crystal & space group & case & theory & DOS near E$_F$ (about ±0.2 eV) [states/eV per atom] & mean magnitude of the group velocity on the Fermi surface [10⁵ m/s] & strain energy E$_s$ [meV/atom] & σ (uniaxial, tension positive) [GPa] \\
\hline
NbIr$_3$ intermetallic & Pm-3m & uniaxial strain ∥ [110]: +3% & OFR2 & 0.401 & 6.050 & 20.62 & 14.57 \\